DFT results

Task: estimate the PBEsol result for Na3InCo2O6 (space group C2/m).
Answer: formation energy from the elements -1.4 eV atom⁻¹